First-principles data

tetragonal ZrTiCl5F (I4mm)
functional: PBEsol
remark: not the ground state; doubtful: the cell and its end members may not have kept one structure
energy of mixing ΔE_mix (reference states: ZrTiF6 and ZrTiCl6, both in space group Fm-3m): 26.87 meV/atom

HfV2O4 (I41/amd)
functional: HSE06
volume per atom: 10 Å³/atom